rigid-ion Morse (force field) predicts that ordered Ge0.25Si0.75O2 (space group C2/m) ((100)-plane biaxial strain: -0.5%) has a strain energy of 0.800 meV/atom and a mean in-plane stress (negative in compression) of -3.000 GPa.

r²SCAN gives ScCu2InO4 (space group P-3m1) (+1% biaxial strain in the (0001) plane) a strain energy of 1.778 meV/atom and a mean in-plane stress (negative in compression) of 2.132 GPa.